{"compound": "Ca2 Hf1 O6 Zr1", "space_group": "Fm3̄m", "method": "MACE-MPA-0 (machine-learned potential)", "formation enthalpy [eV per atom]": -3.3}
{"compound": "Ni1 Ru1 Si2", "space_group": "Pmn2₁", "method": "LDA", "formation enthalpy [eV per atom]": -0.6}
{"compound": "Cu1 Hg2 P1", "space_group": "Cmcm", "method": "PET-OMat-S (machine-learned potential)", "remark": "doubtful: it relaxed to a cell whose proportions differ from the given one's by over 8%", "formation enthalpy [eV per atom]": 0.2}
{"compound": "Ge5 Sn3", "space_group": "P4̄3m", "method": "r2SCAN", "formation enthalpy [eV per atom]": 0.0}
{"compound": "Hg3 Pb3 S2 Se4", "space_group": "P4mm", "method": "PET-OMat-S (machine-learned potential)", "formation enthalpy [eV per atom]": -0.3}
{"compound": "Be3HgO4", "space_group": "Amm2", "method": "PBE", "formation enthalpy [eV per atom]": -1.8}
{"compound": "C2 Si1 W1", "space_group": "P3m1", "method": "PBEsol", "formation enthalpy [eV per atom]": 0.3}
{"compound": "Hf1 N2 W1", "space_group": "P3̄m1", "method": "AM05", "remark": "doubtful: it includes the strain energy of another functional's geometry", "formation enthalpy [eV per atom]": -0.9}